Simulation summary

crystal, symmetry, functional, result
Ag2AlInW4O16, No. 3, PBEsol, average electron effective mass 2.91 m_e
Sc4AlInN6, No. 65, PET-OMat-S+D3(BJ) (machine-learned potential), E_f -1.54 eV per atom